Calculated properties

* Ge5Se2Te3 [R-3m], under an applied pressure of 1 GPa: r2SCAN volume 24.4 Å³/atom
* Rb6AuCuO2 [P-6m2]: PBEsol volume 33.3 Å³/atom
* Ba2NiSn2O7 [P1]: PBE+U volume 18.7 Å³/atom
* Mn3RhN [Pm-3m], under biaxial strain of +1.2% in the (001) plane: PBEsol (remark: doubtful) volume 10.4 Å³/atom